[RPBE on r²SCAN geometries] NbN [P-6m2], dissolved Sb, rich limits set by the pure elements or spontaneous vacancies, ignoring other compounds (remark: the same calculation in r2SCAN missed its lab check; this route is in doubt): equilibrium Ea for N-vacancy-assisted diffusion from the ground-state site, Nb-rich = 7.20 eV, equilibrium activation energy for diffusion by the N vacancy mechanism, relative to its most stable site (N-rich limit) = 12.93 eV
[r²SCAN] tantalum nitride [P-6m2, no. 187], Cd dissolved, chemical-potential range limited by precipitation of the pure elements or by vacancies forming spontaneously, without other compounds as competing phases (remark: this method missed its lab check; a structure wasn't relaxed in its final electronic state; may not be converged with the cell's size; this route is in doubt): equilibrium Ea for N-vacancy-assisted diffusion from the ground-state site, Ta-rich = 11.32 eV, equilibrium activation energy for diffusion by the N vacancy mechanism, relative to its most stable site (N-rich limit) = 19.28 eV